AlZn2SbTe2(110) slab [Cc, #9] by r2SCAN+rVV10 -> specific surface energy 0.59 J/m2
Sc2Zr2Mn3Fe3Ru2 [P-6m2], (10-12) surface by r2SCAN -> specific surface energy 2.11 J/m2
Pd5Fe4Lu6(001) slab [Cmmm, #65] by r2SCAN -> specific surface energy 1.57 J/m2
GaCo3B(100) slab [Pm-3m, #221] by r2SCAN -> specific surface energy 1.83 J/m2
Li2PrBO4 [I-42m], (101) surface by r2SCAN (remark: may be polar) -> specific surface energy 1.53 J/m2
HfCuRbS3(110) slab [Cmcm, #63] by r2SCAN -> specific surface energy 0.54 J/m2
Hf3GeSi5(110) slab [Cmcm, #63] by PBEsol -> specific surface energy 1.68 J/m2
Cs2NH2(001) slab [C2, #5] by r2SCAN+rVV10 -> specific surface energy 0.12 J/m2
SnMgAgRbO4(100) slab [P2_1/c, #14] by r2SCAN -> specific surface energy 0.49 J/m2
AlAc3O6(111) slab [P2_1/c, #14] by r2SCAN -> specific surface energy 0.74 J/m2
Re2Zr(01-18) slab [R-3m, #166] by r2SCAN -> specific surface energy 3.00 J/m2
Zn4MnZr(100) slab [F-43m, #216] by r2SCAN -> specific surface energy 1.38 J/m2